Computed values

vdW-DF2 run on Cs3HO4S (P-43m, #215) finished: mean electron mass = 0.44 electron masses
WC run on Ca3AsIBr2 (P4/mmm) finished: mean electron mass = 0.35 electron masses
r2SCAN+rVV10+SOC run on Cl2F2K2Pb (I4/mmm, #139) finished: mean electron mass = 0.65 electron masses
r2SCAN run on BaCd2Pb3S6 (C2/m, #12) finished: mean electron mass = 0.26 electron masses
WC run on PbSr2 (Fm-3m, #225) finished: mean electron mass = 0.10 electron masses
r2SCAN+SOC run on Ba2Br6InK (R3, #146) finished: mean electron mass = 1.30 electron masses
HSE06 run on ordered Ga0.25Al0.75Sb0.25As0.75 (Pmm2, #25) finished: mean electron mass = 0.20 electron masses
PBEsol run on ordered Cs0.5Rb0.5NaS (P4mm, #99) finished: mean electron mass = 0.27 electron masses
vdW-DF3-opt1 run on CsCaLaCl6 (P312) (remark: doubtful) finished: mean electron mass = 5.13 electron masses
BEEF-vdW run on As4BeGe2Mg (I-4, #82) finished: mean electron mass = 0.20 electron masses
TASK run on Cd4HgZnS6 (P3m1) finished: mean electron mass = 0.22 electron masses
vdW-DF3-opt2 run on Sc2AlGaN4 (C2/m) (remark: doubtful) finished: mean electron mass = 0.46 electron masses